Q: What does LDA give for Ruddlesden-Popper Sr5Ti4O13 with 1 Ti replaced by Zr per 2 formula units (unstressed, C2 symmetry, parent RP cell axes ordered a ≤ b) (remark: the same calculation in PBEsol on the r2SCAN+rVV10 structure missed its lab check)?
A: The electronic dielectric constant along a is 5.67, the clamped-ion permittivity along the b axis is 5.67 and the ε^∞_cc is 5.52.

Q: What does LDA give for rock-salt MgO with 1 Cd for Mg in 16 formula units (stress-free, space group Im-3m, pseudocubic axes a ≤ b ≤ c) (remark: the same calculation in PBEsol on the r2SCAN+rVV10 structure missed its lab check)?
A: The electronic dielectric constant along a is 3.26, the clamped-ion permittivity along the b axis is 3.26 and the ε^∞_cc is 3.26.

Q: What does LDA give for the 8-formula-unit perovskite CaTiO3 cell containing 2 In in place of Ti and 1 vacant O site (lowest-energy configuration found, zero stress, space group P1, pseudocubic axes with a ≤ b ≤ c) (remark: the same calculation in PBEsol on the r2SCAN+rVV10 structure missed its lab check)?
A: The electronic dielectric constant along a is 5.50, the clamped-ion permittivity along the b axis is 5.30 and the ε^∞_cc is 5.39.

Q: What does LDA give for GdScO3 perovskite (P-1 phase, (110) film, biaxial strain of 0%, a ≤ b in pseudocubic notation) (remark: the same calculation in PBEsol on the r2SCAN+rVV10 structure missed its lab check)?
A: The electronic dielectric constant along a is 4.68, the clamped-ion permittivity along the b axis is 4.96 and the ε^∞_cc is 4.96.

Task: estimate the PBEsol on r²SCAN+rVV10 geometries result for rutile TiO2 with 1 Nd for Ti and 1 Ta for Ti in 16 formula units (lowest arrangement found, stress-free, space group Cm, the ideal rutile cell's axes a ≤ b) (remark: this method missed its lab check; the rutile cell is partly reconstructed; the rutile cell can't hold a distortion that may lower it).
Answer: electronic dielectric constant along a 6.94, clamped-ion permittivity along the b axis 6.94 and ε^∞_cc 7.97

Task: estimate the PBEsol on r²SCAN+rVV10 geometries result for Ruddlesden-Popper Sr4Ti3O10 with 1 K_Sr + 1 Ta_Ti in a supercell of 2 formula units (most stable ordering found, fully relaxed to zero stress, space group C2, a ≤ b in the undistorted Ruddlesden-Popper cell) (remark: this method missed its lab check).
Answer: electronic dielectric constant along a 5.45, clamped-ion permittivity along the b axis 5.45 and ε^∞_cc 5.01

Task: estimate the PBEsol result for a (111) superlattice of perovskite SrTiO3 and BaZrO3 (1 and 1 cation planes in turn, stress-free, space group P1, pseudocubic axes a ≤ b ≤ c) (remark: the same calculation in PBEsol on the r2SCAN+rVV10 structure missed its lab check; its symmetry isn't settled).
Answer: electronic dielectric constant along a 5.51, clamped-ion permittivity along the b axis 5.51 and ε^∞_cc 5.55

Q: What does PBEsol give for a perovskite BaZrO3 supercell of 8 formula units with 1 Zr replaced by Y and another 1 by Nb (most favorable arrangement found, cell and ions relaxed, space group P4/m, referred to pseudo-cubic axes a ≤ b ≤ c) (remark: the same calculation in PBEsol on the r2SCAN+rVV10 structure missed its lab check)?
A: The electronic dielectric constant along a is 4.94, the clamped-ion permittivity along the b axis is 4.94 and the ε^∞_cc is 5.00.

Task: estimate the PBEsol result for perovskite SrZrO3 with 1 Cd for Sr in 8 formula units (stress-free, space group Pm, pseudocubic axes a ≤ b ≤ c) (remark: the same calculation in PBEsol on the r2SCAN+rVV10 structure missed its lab check).
Answer: electronic dielectric constant along a 4.74, clamped-ion permittivity along the b axis 4.84 and ε^∞_cc 4.75

Q: What does PBEsol give for rock-salt CaO with 1 Be for Ca in 16 formula units (stress-free, space group R3m, pseudocubic axes a ≤ b ≤ c) (remark: the same calculation in PBEsol on the r2SCAN+rVV10 structure missed its lab check)?
A: The electronic dielectric constant along a is 3.79, the clamped-ion permittivity along the b axis is 3.79 and the ε^∞_cc is 3.79.

Q: What does LDA give for anatase TiO2:In,W (2 In and 1 W at Ti sites, 16-formula-unit cell) (most stable configuration found, fully relaxed cell, C2 symmetry, ideal anatase axes with a ≤ b) (remark: the same calculation in PBEsol on the r2SCAN+rVV10 structure missed its lab check)?
A: The electronic dielectric constant along a is 6.40, the clamped-ion permittivity along the b axis is 6.40 and the ε^∞_cc is 5.83.

Task: estimate the PBEsol result for Ruddlesden-Popper Sr5Ti4O13 with 4 Pb for Sr in 2 formula units (lowest arrangement found, stress-free, space group P-1, the ideal Ruddlesden-Popper cell's axes a ≤ b) (remark: the same calculation in PBEsol on the r2SCAN+rVV10 structure missed its lab check).
Answer: electronic dielectric constant along a 6.75, clamped-ion permittivity along the b axis 6.26 and ε^∞_cc 6.61